Calculated properties

Compound	Symmetry	Case	Method	Remark	Formation energy [eV/atom]
K2HgTe2 (potassium mercury telluride)	C2/m, No. 12	-	PET-OMat-S (machine-learned potential)	-	-0.75
InGaAl6Sb8 (indium gallium aluminum antimonide)	Cm, No. 8	-	PBEsol	-	-0.09
In2Ga4Te3S3	Cm	sheet, 1 layer	vdW-DF-cx	doubtful: it includes the strain energy of another functional's geometry	-0.40
Y3ZnGa2 intermetallic	P4/mmm, No. 123	-	HSE06	doubtful: it includes the strain energy of another functional's geometry	-0.59
MnCoS2 (manganese cobalt sulfide)	P-4m2, No. 115	ultrathin sheet, thickness 1 layer	rev-vdW-DF2	-	-0.57
Ti7C2N5	C2/m	-	MS2	doubtful: it includes the strain energy of another functional's geometry	-1.61
InSn5 intermetallic	Cmmm, No. 65	-	LDA	doubtful: it includes the strain energy of another functional's geometry	0.04
InBiS	C2/m	-	r2SCAN+D3(BJ)+SOC	-	-0.45
Au7Ag2In2 intermetallic	C2/m, No. 12	-	r2SCAN	-	-0.10
HfWTi2O8	P-4m2	-	HSE06	-	-2.86
Tl2BeGeTe4	I-42m, No. 121	-	r2SCAN	-	-0.29
YScGe4 (yttrium scandium germanide)	P2/c, No. 13	-	r2SCAN	-	-0.45
Zr2TeSe	Pmc2_1, No. 26	-	HSE06	-	-1.20
Ti2Pt12ZnGa intermetallic	I4/mmm, No. 139	-	PBEsol	-	-0.68
Sr4Ca3Au2 intermetallic	C2/m, No. 12	-	HSE06	doubtful: it includes the strain energy of another functional's geometry	-0.35
TaNbPd10Ag4 intermetallic	Cmmm, No. 65	-	MACE-MPA-0 (machine-learned potential)	-	-0.29
SnAg2MgTeSe3	Cm, No. 8	-	HSE06	-	-0.55
Ca3RhCu intermetallic	Pmmn, No. 59	-	optB88-vdW	doubtful: it includes the strain energy of another functional's geometry	-0.33
CsAcS2	R3m	-	mBEEF	doubtful: it includes the strain energy of another functional's geometry	-2.11
TiW6 intermetallic	R-3, No. 148	-	PBEsol	-	-0.07
Ni4GeSi3	Cmc2_1, No. 36	-	MACE-MPA-0 (machine-learned potential)	-	-0.45
K2CdCl4 (potassium cadmium chloride)	C2/m, No. 12	-	HSE06	-	-1.73
CoGa2 intermetallic	Fddd, No. 70	-	r2SCAN	-	-0.15
CrB-type YGe	Cmcm	-	HSE06	doubtful: it includes the strain energy of another functional's geometry	-1.00
Ta2Pd18InGa3	I4/mmm	-	PBEsol	-	-0.52
ZnCd5S4TeSe	Pm, No. 6	-	PBEsol	-	-0.57
Hf2AgS4 (hafnium silver sulfide)	Fd-3m, No. 227	-	LDA	doubtful: it includes the strain energy of another functional's geometry	-1.38
ZnMgCd6S6Se2	Fmm2, No. 42	-	HSE06	-	-0.86
ScPdSn intermetallic	P-62m, No. 189	-	WC	-	-0.91
Ga7AlIn2Au6Ca4	I-42m, No. 121	-	r2SCAN	-	-0.59
Nb2CuAl3 intermetallic	P6_3/mmc, No. 194	-	HSE06	doubtful: it includes the strain energy of another functional's geometry	-0.49
RhAl8	I4/mmm	-	r2SCAN+SOC	-	-0.23